Simulation summary

Crystal & Space group & Case & Theory & Remark & Result \\
\hline
Co5FeGa2 & I4/mmm, tetragonal & Li dopant on a Ga site, substitution level 1/8 & DFT (PBEsol) & - & density of states within about 0.4 eV of the Fermi level 0.839 states/eV per atom; spin polarisation near the Fermi level -50.51 %; net spin moment of the cell 36.74 μB; largest spin moment on one atom 2.736 μB \\
ZrTi3C2S2 & P3m1 & - & MGGAC & - & density of states within about 0.4 eV of the Fermi level 0.295 states/eV per atom \\
AuPdZr4 & P4/mmm, tetragonal & - & r²SCAN+SOC & - & density of states within about 0.4 eV of the Fermi level 0.605 states/eV per atom \\
Y3Fe7Co2 & C2/m & - & DFT (PBEsol) & - & density of states within about 0.4 eV of the Fermi level 1.088 states/eV per atom; spin polarisation near the Fermi level -26.32 %; largest spin moment on one atom 1.978 μB \\
BaGe2LaRu2 & P4mm, tetragonal & Ni dopant on a Ru site, substitution level 1/8 & r2SCAN meta-GGA & - & density of states within about 0.4 eV of the Fermi level 0.640 states/eV per atom \\
B2 iron monoaluminide & - & Hf dopant on a Fe site, substitution level 1/16 & MGGAC & doubtful & density of states within about 0.4 eV of the Fermi level 0.477 states/eV per atom; spin polarisation near the Fermi level -14.82 %; net spin moment of the cell 17.04 μB; largest spin moment on one atom 2.180 μB \\
gamma titanium monoaluminide & - & Ru dopant on a Ti site, 12.5% Ru doping & DFT (PBEsol) & - & density of states within about 0.4 eV of the Fermi level 0.863 states/eV per atom \\
HfTe6Ti2 & P-31c, trigonal & - & MS-B86bl & - & density of states within about 0.4 eV of the Fermi level 0.439 states/eV per atom \\
La4RhAg3 & Pmm2 & - & HSE06 hybrid DFT & - & density of states within about 0.4 eV of the Fermi level 0.697 states/eV per atom \\
D019 InTi3 & - & - & v2-sregTM & - & density of states within about 0.4 eV of the Fermi level 1.222 states/eV per atom \\
Zr3NbC2N2 & P-6m2 & neutral Zr vacancy (next to 3 C and 3 N), 32-atom cell & r2SCAN meta-GGA & - & density of states within about 0.4 eV of the Fermi level 0.282 states/eV per atom \\
K3Mn2O8 & R-3m, rhombohedral & neutral K monovacancy (6-fold site), supercell size: 26 atoms & r²SCAN+rVV10 & - & density of states within about 0.4 eV of the Fermi level 0.296 states/eV per atom; spin polarisation near the Fermi level 67.17 %; net spin moment of the cell 0.999 μB; largest spin moment on one atom 0.426 μB \\
vanadyl molybdate & Cm, monoclinic & Se dopant on an O site (next to 1 Mo), substitution level 1/20 & r2SCAN meta-GGA & - & density of states within about 0.4 eV of the Fermi level 0.312 states/eV per atom \\
AgGa6La & P4/mmm, tetragonal & neutral Ag monovacancy, supercell size: 32 atoms & DFT (PBEsol) & - & density of states within about 0.4 eV of the Fermi level 0.297 states/eV per atom \\
CN3S3Sc8 & R-3m, rhombohedral & - & r²SCAN+D3(BJ) & - & density of states within about 0.4 eV of the Fermi level 0.344 states/eV per atom \\
Nb11W & Immm & neutral Nb vacancy (site 3 of 5), 36-atom cell & r2SCAN meta-GGA & - & density of states within about 0.4 eV of the Fermi level 1.256 states/eV per atom \\
β-molybdenum digermanide & - & La dopant on a Mo site, substitution level 1/9 & r2SCAN meta-GGA & - & density of states within about 0.4 eV of the Fermi level 0.299 states/eV per atom \\
AlB2-type ScB2 & P6/mmm & - & MN12-L & - & density of states within about 0.4 eV of the Fermi level 0.271 states/eV per atom \\
In5PtZr & P4/mmm, tetragonal & neutral interstitial C, supercell size: 28 atoms & r2SCAN meta-GGA & - & density of states within about 0.4 eV of the Fermi level 0.377 states/eV per atom \\
In2Pt5Rh & Pbam, orthorhombic & neutral Pt monovacancy (site 3 of 3), supercell size: 32 atoms & rev-vdW-DF2 & - & density of states within about 0.4 eV of the Fermi level 0.806 states/eV per atom \\
Ba2Sr2Au4As3P & C2 & - & r2SCAN meta-GGA & - & density of states within about 0.4 eV of the Fermi level 0.187 states/eV per atom; energy of mixing from BaSrAu2P2 and BaSrAu2As2 in the I-4m2 structure 1.283 meV/atom \\
CMn2Sc2Si2 & I4/mmm, tetragonal & neutral C monovacancy, supercell size: 35 atoms & r2SCAN meta-GGA & doubtful & density of states within about 0.4 eV of the Fermi level 0.644 states/eV per atom; spin polarisation near the Fermi level 3.69 %; net spin moment of the cell 4.969 μB; largest spin moment on one atom 2.458 μB \\
O6Sc3Zr & P21/m, monoclinic & N dopant on an O site (site 2 of 6), substitution level 1/24 & HSE03 & - & density of states within about 0.4 eV of the Fermi level 0.061 states/eV per atom \\
ordered Si3.5Ge1.5C2 & P1, triclinic & neutral Si monovacancy (site 2 of 7), supercell size: 28 atoms & r²SCAN+SOC & - & density of states within about 0.4 eV of the Fermi level 0.195 states/eV per atom \\
Zr9Mo4O3 & P63/mmc & Ta substituting for Zr (14-fold site), 1 in 18 & WC & - & density of states within about 0.4 eV of the Fermi level 0.703 states/eV per atom \\
Hf3TaSb4 & R3 & - & r²SCAN+SOC & - & density of states within about 0.4 eV of the Fermi level 0.361 states/eV per atom \\
La4IrPdTe2 & P2/m & - & HSEsol & - & density of states within about 0.4 eV of the Fermi level 0.521 states/eV per atom \\
CaZnGe & P63/mmc & neutral Zn-on-Ge antisite, 24-atom cell & HSE06 hybrid DFT & - & density of states within about 0.4 eV of the Fermi level 0.206 states/eV per atom \\
diplatinum silicide & P31m, trigonal & - & DFT (PBEsol) & - & density of states within about 0.4 eV of the Fermi level 0.219 states/eV per atom \\
AgBa2In4Zn3 & P-4m2, tetragonal & - & HSE06 hybrid DFT & - & density of states within about 0.4 eV of the Fermi level 0.458 states/eV per atom \\
Ba2YbB2O6Cl & P21/m & neutral B vacancy (site 1 of 2), 48-atom cell & DFT (PBEsol) & - & density of states within about 0.4 eV of the Fermi level 1.398 states/eV per atom \\
CuGa2LaMg & I-4m2, tetragonal & - & HSE12s & - & density of states within about 0.4 eV of the Fermi level 0.410 states/eV per atom \\